We ran HSE06 on AgGaSeSO8 (space group Cm) and found that its onset of the high-absorption region (α ≥ 10/μm) is 6.430 eV, its 589 nm reflectivity is 7.161 %, its refractive index at a wavelength of 589 nm is 1.731, its optical extinction coefficient at a wavelength of 589 nm is 0.000, its refractive index at a wavelength of 193 nm is 2.047 and its optical extinction coefficient at a wavelength of 193 nm is 0.145.